First-principles data

* cubic Co3PtN (space group Pm-3m), ε_biax = -1% in the (001) plane: SevenNet-0 (machine-learned potential) minimum optical phonon frequency ω_min at the Γ point (imaginary modes negative) 107.1 1/cm
* tetragonal Ru5Ni (space group P4/mmm), in the Fe5Ni lattice: r²SCAN minimum optical phonon frequency ω_min at the Γ point (imaginary modes negative) 114.5 1/cm